DFT-r2SCAN predicts that rhombohedral Hf6TiN7 (No. 148) has an a-axis length of 8.404 Å and a length of lattice vector c of 7.790 Å.
optB86b-vdW predicts that rhombohedral Pd3Zn2Al2 (No. 166) (remark: doubtful: it includes the strain energy of another functional's geometry) has an E_form of -0.62 eV/atom.
DFT-r2SCAN predicts that a barium-for-potassium substitution (Ba_K) in tetragonal KNa2CrO4 (No. 121) (1 out of 4) has a density of states within about 0.4 eV of the Fermi energy of 0.252 states/eV per atom, a spin polarisation of the electronic states near the Fermi level of 100 %, a total spin moment ms of the cell of 5 μ_B and a highest spin moment of any atom of 1.075 μ_B.
SOGGA gives a strontium-for-barium substitution (Sr_Ba) in monoclinic Ba2Mg6In (No. 12) (1 out of 8) a density of states within about 0.4 eV of the Fermi energy of 0.634 states/eV per atom.
DFT-r2SCAN gives tetragonal Hf2GeAs3 (No. 115) an a-axis length of 3.690 Å and a length of lattice vector c of 8.174 Å.
r2SCAN+rVV10 predicts that a (11-20)-oriented surface of hexagonal LaNiSb (No. 194) (10.9 Å thick film) has a vacuum work function of 3.69 eV.
r2SCAN+D4 gives KCa2BiO5 (Immm) an electron effective mass of 0.60 m0.
PET-MAD-S 1.6 (machine-learned potential) predicts that a (010)-oriented surface of monoclinic HgZn3SSe3 (No. 8) (8.0 Å thick film) has a surface formation energy of 0.36 J/m².
DFT-PBEsol gives a nickel-for-aluminum substitution (Ni_Al) (site 3 of 3) in tetragonal Ag4Al3 (No. 107) (1 out of 15) (remark: doubtful) a density of states within about 0.4 eV of the Fermi energy of 0.310 states/eV per atom.
SevenNet-0+D3(BJ) (machine-learned potential) predicts that a neutral bismuth-on-magnesium antisite defect (Bi_Mg) (site 2 of 2) in rhombohedral Mg2RhBiO6 (No. 146) (vs. pure elements, 40 atoms/cell) has a formation energy E_f of 2.92 eV.
EV93 gives a (110)-oriented surface of tetragonal RbCl2F (No. 123) (8.4 Å thick film) a conduction band minimum below the vacuum level of 3.08 eV.
DFT-PBEsol gives a (10-10)-oriented surface of rhombohedral ScRh4Ga3 (No. 166) (3.7 Å thick film) a vacuum work function of 4.40 eV.
DFT-HSE06 predicts that a (110)-oriented surface of cubic Cs2RbGaF6 (No. 225) (6.5 Å thick film) has a surface formation energy of 0.28 J/m².
rVV10 predicts that a 2D slab of monoclinic MgCd2Cl6 (No. 12) (2-layer slab) has a theoretical minimum direct band gap of 3.669 eV.
PET-OMAD-S (machine-learned potential) predicts that tetragonal AgSnBi (No. 107) has an incompressibility of 61 GPa.
BEEF-vdW gives Si substituting for Al in Ni2CuAl (R-3m) (12.5% Si) a density of states within about 0.4 eV of the Fermi energy of 1.041 states/eV per atom.
DFT-PBEsol gives a thin (001)-oriented layer of EuVO4 (~11 Å thick, outermost O replaced by Se) (remark: doubtful: the k-mesh, or the interpolation on it, may be too coarse) a total magnetic moment per atom of 1.14 μB/atom.
DFT-HSE06 predicts that Te substituting for Se in a sheet of MgPSe3 (1 in 24) has a theoretical maximum bandgap in the neighbourhood of the Fermi energy of 2.915 eV and a theoretical electronic gap between occupied and empty levels of 2.915 eV.
DFT-PBEsol predicts that tetragonal Zr8Ti15VMo8 (No. 107) has a density of states within about 0.4 eV of the Fermi energy of 1.411 states/eV per atom.
DFT-r2SCAN gives the (101) surface of Hf3FeRh2 (P4/mmm) (11.9 Å film) (remark: doubtful) a surface formation energy of 2.40 J/m².
DFT-PBEsol predicts that cubic NaCaCoH6 (No. 216) (remark: without LO-TO splitting) has a maximum zone-center phonon frequency (no LO-TO splitting) of 1864 1/cm.
DFT-r2SCAN predicts that tetragonal Mg3PtPd2 (No. 123) has an E_form of -0.79 eV/atom.
DFT-HSE06 predicts that rhombohedral SrAu4CuGa2 (No. 166) has a density of states within about 0.4 eV of the Fermi energy of 0.305 states/eV per atom.
DFT-PBEsol gives an oxygen-for-nitrogen substitution (O_N) (next to 6 Ti) in trigonal ScTiSnN (No. 164) (1 out of 8) a density of states within about 0.4 eV of the Fermi energy of 0.499 states/eV per atom.
MS2 predicts that a (110)-oriented surface of tetragonal SrSiAs2 (No. 122) (12.6 Å thick film) (remark: doubtful: it includes the strain energy of another functional's geometry) has a surface formation energy of 0.59 J/m².
DFT (LDA) gives InGaB3Sb5 (Cm) a density of states within about 0.4 eV of the Fermi energy of 0.102 states/eV per atom.
When undoped ZnSnP2 (chalcopyrite, I-42d) is measured, the band gap is 1.66 eV (at Γ). r2SCAN+D3(BJ) predicts that a rhodium-for-zinc substitution (Rh_Zn) in chalcopyrite-type ZnSnP2 (1 out of 10) has a theoretical maximum bandgap in the neighbourhood of the Fermi energy of 0.508 eV and a theoretical electronic gap between occupied and empty levels of 0.000 eV.
HSE03 predicts that a (100)-oriented surface of tetragonal Ba2ScO4 (No. 139) (10.3 Å thick film) (remark: doubtful: it includes the strain energy of another functional's geometry) has a surface formation energy of 0.74 J/m².
r2SCAN+D3(BJ) predicts that tetragonal RhPt2 (No. 139) has a density of states within about 0.4 eV of the Fermi energy of 1.523 states/eV per atom.
DFT-PBEsol gives a (11-20)-oriented surface of trigonal SrPtTeO6 (No. 149) (5.2 Å thick film) a conduction band minimum below the vacuum level of 6.17 eV.
optB88-vdW predicts that monoclinic AgInSn (No. 10) has a density of states within about 0.4 eV of the Fermi energy of 0.380 states/eV per atom.
DFT-r2SCAN predicts that a neutral missing palladium atom (v_Pd) (site 2 of 4) in triclinic Pd5Bi2 (No. 2) (28 atoms per supercell) has a density of states within about 0.4 eV of the Fermi energy of 0.465 states/eV per atom.